Computed values

Sr2RuFeO6 in C2/m, No. 12, neutral Sr vacancy (V_Sr), 40-atom simulation cell, with respect to the elemental phases
functional: DFT-PBEsol
remark: doubtful
formation energy: 6.3 eV

BaHg2 in Imma, No. 74, neutral Hg vacancy (V_Hg), supercell of 24 atoms, under barium-rich conditions
functional: DFT-r2SCAN
formation energy: 0.2 eV